Computed values

At the WC level, the Ag-Zn compound AgZn (P6̄m2) (remark: doubtful: it includes the strain energy of another functional's geometry) shows a ΔE relative to the CsCl-type structure of 10.99 meV/atom. At the r²SCAN level, GaBi (R-3m) (remark: doubtful) shows a ΔE relative to the CsCl-type structure of 43.37 meV/atom. According to PET-MAD-S 1.6 (machine-learned potential), the Cu-Zr compound CuZr (Cm) has a ΔE relative to the CsCl-type structure of -51.65 meV/atom. At the rev-vdW-DF2 level, NaCl-type thallous iodide shows a ΔE relative to the CsCl-type structure of -5.37 meV/atom. At the GGA-PBE level, iron platinum (R3̄m) (remark: doubtful: it includes the strain energy of another functional's geometry) shows a ΔE relative to the CsCl-type structure of -58.12 meV/atom. According to GGA-PBE, B2 ZnTi (Pm3̄m) (started as Pmma) has a ΔE relative to the CsCl-type structure of -0.28 meV/atom and a Poisson's ratio from the Hill-averaged bulk and shear moduli of 0.307. At the PET-MAD-S 1.6 (machine-learned potential) level, the Nb-Ru compound NbRu (P4/mmm) shows a ΔE relative to the CsCl-type structure of 0.00 meV/atom. According to EAM (force field), L10 FeNi (started as P4/mmm) has a ΔE relative to the CsCl-type structure of -57.76 meV/atom. According to r²SCAN, the Ti-Pt compound TiPt (R3̄m) (remark: doubtful: it includes the strain energy of another functional's geometry) has a ΔE relative to the CsCl-type structure of 234.6 meV/atom. At the SCAN level, thallous chloride (Cmcm) shows a ΔE relative to the CsCl-type structure of -4.44 meV/atom. At the MS2 level, fct PtCo (remark: doubtful: it includes the strain energy of another functional's geometry) shows a ΔE relative to the CsCl-type structure of -357.6 meV/atom. At the GGA-PBE level, the Tl-Bi compound TlBi (R3̄m) (remark: doubtful: it includes the strain energy of another functional's geometry) shows a ΔE relative to the CsCl-type structure of -52.08 meV/atom.